DFT results

Be3Se5TeZn3 (space group P3m1, #156); r2SCAN-L; mean electron effective mass: 0.19 electron masses
chalcopyrite AgSe2Tl, -2.25% biaxial strain in the (100) plane, other dimensions held; DFT (PBEsol); energy relative to the unstrained cell: 9.902 meV/atom; mean in-plane stress, positive in tension: -2.614 GPa
AlCaLu2O (space group P4/mmm, #123); DFT (r2SCAN); volume: 20.0 Å³ per atom
CaH6Mg2 (space group P4/mmm, #123), +2.4% biaxial strain in the (110) plane; DFT (r2SCAN); static dielectric constant: 14.4